First-principles data

formula, symmetry, case, functional, calculated electronic band gap [eV], measured
NiAs-type MgSe, -, +2% biaxial strain in the (0001) plane, DFT (LDA), 1.89, "unstrained MgSe (zinc blende, F-43m): band gap 4.05 eV (300 K)"
TiSi3C4, Amm2, -2% biaxial strain in the (001) plane, GLLB-SC, 2.43, -
ZrS2, P63mc, -1.5% biaxial strain in the (0001) plane, RS-DDH, 1.59, "unstrained ZrS2 (1T, P-3m1): band gap 1.68 eV"
PbMgSSe, R3m, -, DFT (LDA), 0.67, -
Ag2Cs3Cl2Br3, I4/mmm, -2% uniaxial strain along [110], DD-r2SCANH+SOC, 5.42, -
RuNiCaSi2, I-4m2, -, WC, 0.00, -
InGa2Al2P5, Imm2, on the lattice of InGa2Al2As5, DFT-HSE06, 2.00, -
Sn2Co, I4/mcm, -1.5% uniaxial strain along [110], DFT-HSE06, 0.00, -
KAs4O6Cl, P6/mmm, -, DD-RSH-CAM, 5.99, -
NbAgAu, P63/mmc, -, DFT-HSE06, 0.00, -
NaKRbCsS2, Pmm2, -, DFT-PBEsol, 2.23, -
NbNi2, Fd-3m, -, HSEsol, 0.00, -
ScC2, P6/mmm, -, DFT-r2SCAN, 0.00, -
Rb2SeCl4IBr, I4mm, -, DFT-HSE06, 2.38, -
HgCd3SSe3, Cm, -, DD-RSH-CAM, 1.36, -
Al2PAs, Pmc21, at 4 GPa, DFT-HSE06, 2.35, -